{"compound": "HfTaNbC₃", "space_group": "#156", "method": "PET-MAD-S 1.6 (machine-learned potential)", "elastic constant C44 [GPa]": 203.0, "Poisson's ratio (Hill average)": 0.235, "longitudinal speed of sound in a polycrystal [km/s]": 6.294, "transverse speed of sound in a polycrystal [km/s]": 3.705, "elastic Debye temperature [K]": 540.6}
{"compound": "AuCoTe₂", "space_group": "#194", "method": "r2SCAN", "volume [Å³/atom]": 24.5}